DFT results

With HSE06 ΔSCF on r²SCAN+rVV10 geometries, we obtain for a surface As atom (bonded to 3 Ga, and to F of the adsorbate; 0.4 Å below the adsorbate-free surface's top heavy atom) beside reacted XeF2 (split into Xe (with no bond to the surface), F (on Ga) and F (on As)) on bare GaAs(110) (coverage 0.74 per nm²) (remark: its lab check passed, but had no case like this; other products may be lower) an arsenic 3d5/2 core-electron binding energy shift (ΔCEBE) from the same level in the substrate of 1.39 eV.
With r²SCAN ΔSCF on r²SCAN+rVV10 geometries, we obtain for a surface As atom (bonded to 2 Ga and In, and to Hf of the adsorbate; 0.5 Å below the adsorbate-free surface's top heavy atom) beside intact adsorbed HfCl4 on bare In0.5Ga0.5As(110) surface (adsorbate coverage of 0.69 per nm²) (remark: its lab check passed, but had no case like this; the alloy is an ordered stand-in) an arsenic 3d5/2 core-electron binding energy shift (ΔCEBE) from the same level in the substrate of 0.24 eV, an initial-state term of ΔE_B(As 3d5/2) relative to the substrate line of 0.08 eV and a final-state relaxation term in BE(As 3d5/2) − BE(substrate As 3d5/2) of 0.16 eV.
With PBEsol ΔSCF on r²SCAN+rVV10 geometries, we obtain for an As atom (bonded to 3 H, and to Hf of the surface) of intact adsorbed AsH3 on HfO2(001) (monoclinic, fluorinated, bridging F: 7.6 nm⁻²) (adsorbate coverage of 0.95 per nm²) (remark: not checked against measurements; one of several forms of this termination; the surface is metastable, as it has a lower form) a XPS chemical shift of As 3d5/2 vs. As bonded to 3 H in AsH3(g) of -0.10 eV.
Calculations on a surface As atom (bonded to H and 3 In; 0.3 Å below the adsorbate-free surface's top heavy atom) beside the adsorbed product of the step N2H4 → NHNH2* + H* (N2H4 dissociates at a bond to H) on bare InAs(110) (coverage 0.64 per nm²) with HSE06 ΔSCF on r²SCAN+rVV10 geometries (remark: its lab check passed, but had no case like this; the product may have lower forms) yield an arsenic 3d5/2 core-electron binding energy shift (ΔCEBE) from the same level in the substrate of 0.64 eV.